Computed values

1. Sn2CdBeP4 [I-4, No. 82]: at 0 K, r2SCAN largest clamped Pockels coefficient r 2.23 pm/V, clamped n³r over the permittivity along the field in the best direction 5.86 pm/V, largest clamped n³r 74.4 pm/V
2. NaLaNb4O12 [I4/mmm]: a fit to the RPA's screening (on r2SCAN's bands) inverse range of the screening 1.32 Å⁻¹
3. Zn4KP3 [R-3m, No. 166]: AMSET without the carriers' screening of phonons (r2SCAN's bands fitted to HSE06's, with spin-orbit coupling) share of polar phonons in the pure crystal's scattering of electrons at 900 K 82 %, ratio of the best axis's peak power factor with electrons at 900 K by AMSET to the worst axis's at that doping 27.1, peak power factor with electrons at 900 K by AMSET along the best axis 39.8 μW/(cm K²), conductivity with 10¹⁹ electrons per cm³ at 900 K by AMSET 20 S/cm, mobility with 10¹⁹ electrons per cm³ at 900 K by AMSET 13 cm²/(V s)
4. Co6Zr2C [Fm-3m, No. 225]: r²SCAN formation energy -0.1 eV/atom
5. ZrGeO4 [I4_1/amd, No. 141]: HSE06 calculated band gap 6.3 eV
6. Ba4Nb2O9 [P321], temperature: 300: Boltzmann equation in r2SCAN mean lattice thermal conductivity in r2SCAN at 300 K 1.5 W/(m K), lattice thermal conductivity in its worst direction at 300 K by the Boltzmann equation in r2SCAN 1.41 W/(m K), ratio of the best direction's lattice thermal conductivity to the worst's at 300 K by the Boltzmann equation in r2SCAN 1.12, mean width of the phonons, as a share of their frequency, at 300 K by the Boltzmann equation in r2SCAN 4.35 %, share of the lattice thermal conductivity that is tunnelling between modes at 300 K by the Boltzmann equation in r2SCAN 30.56 %
7. Mg2HfO4 [C2/m]: r²SCAN shear modulus 65 GPa, Young's modulus 169 GPa
8. Pt3Si4 [C2/m]: r²SCAN width of the hyperbolic range of photon energy 0.00 eV, chroma C* 9, lightness L* 73, redness a* 4, yellowness b* 8, least plasma energy over polarisations 5.01 eV
9. Zr3SnO8 [P-1]: HSE06 calculated least direct gap 4.92 eV
10. PbMgC2O6 [R-3, No. 148], (10-17)-oriented surface: r2SCAN+rVV10 surface energy 0.6 J/m2
11. Ga3Sc2 [Fdd2, No. 43]: r²SCAN density 5.43 g/cm³, energy above competing phases 19 meV/atom, cohesive energy 3.96 eV/atom, states at Fermi level 0.65 per eV per atom
12. VCa6O8 [Fm-3m, No. 225]: r2SCAN+U volume 14 Å³/atom
13. KPtAg [Imma]: the bands' velocities (r2SCAN, with PBEsol's spin-orbit correction) plasma energy in r2SCAN, with any correction for spin-orbit coupling 2.44 eV
14. CdZnSn2Sb4 [I-4]: HSE06 calculated least direct gap 0.36 eV
15. BeCd4S5 [I-4, No. 82]: r2SCAN with independent particles and G0W0's gap, at long wavelengths long-wave birefringence by independent particles 0.009, long-wave refractive index by independent particles 2.26
16. AgSbCl4 [C2/c, No. 15]: r2SCAN+rVV10 volume 26 Å³/atom